cubic Ag1 Ca1 Sb1 (F-43m, cubic) / PBEsol / v_L (polycrystal) 4.018 km/s / transverse elastic wave velocity in the polycrystal 2.204 km/s / Debye temperature from elastic wave velocities 249.3 K
cubic Ca1 Mg3 Te4 (Pm-3m, cubic) / r2SCAN / v_L (polycrystal) 4.359 km/s / transverse elastic wave velocity in the polycrystal 2.579 km/s / Debye temperature from elastic wave velocities 279.9 K
Ga2Si2O7 (Fd-3m) / MACE-MPA-0 (machine-learned potential) / v_L (polycrystal) 7.970 km/s / transverse elastic wave velocity in the polycrystal 3.661 km/s / Debye temperature from elastic wave velocities 592.9 K
LaScGa2 (Fm-3m) / PET-OMAD-S (machine-learned potential) / v_L (polycrystal) 4.056 km/s / transverse elastic wave velocity in the polycrystal 2.013 km/s / Debye temperature from elastic wave velocities 240.3 K
rhombohedral Bi4 Ir4 S1 Se3 (R3, rhombohedral) / PBEsol / v_L (polycrystal) 4.315 km/s / transverse elastic wave velocity in the polycrystal 2.418 km/s / Debye temperature from elastic wave velocities 293.1 K
cubic K1 O2 Rh1 (Fd-3m, cubic) / PET-MAD-S 1.6 (machine-learned potential) / v_L (polycrystal) 6.665 km/s / transverse elastic wave velocity in the polycrystal 3.800 km/s / Debye temperature from elastic wave velocities 544.6 K
tetragonal Al1 N2 Ti1 (P4/mmm, tetragonal) / PBEsol / v_L (polycrystal) 10.55 km/s / transverse elastic wave velocity in the polycrystal 6.370 km/s / Debye temperature from elastic wave velocities 1010 K
tetragonal Al1 Mo1 Rh2 (I4/mmm, tetragonal) / PBEsol / v_L (polycrystal) 5.939 km/s / transverse elastic wave velocity in the polycrystal 2.743 km/s / Debye temperature from elastic wave velocities 381.6 K
rhombohedral As1 Cu3 K1 P1 Rb2 (R3m, rhombohedral) / PBEsol / v_L (polycrystal) 2.981 km/s / transverse elastic wave velocity in the polycrystal 1.446 km/s / Debye temperature from elastic wave velocities 165.4 K
ScAuPb (F-43m) / PBEsol / v_L (polycrystal) 3.618 km/s / transverse elastic wave velocity in the polycrystal 1.892 km/s / Debye temperature from elastic wave velocities 220.8 K
half-Heusler lanthanum platinum bismuthide / PBEsol / v_L (polycrystal) 3.517 km/s / transverse elastic wave velocity in the polycrystal 1.817 km/s / Debye temperature from elastic wave velocities 202.0 K
cubic ordered Mg0.25Hg0.75Se (P-43m, cubic) / PET-OMAD-S (machine-learned potential) / v_L (polycrystal) 3.131 km/s / transverse elastic wave velocity in the polycrystal 1.427 km/s / Debye temperature from elastic wave velocities 157.6 K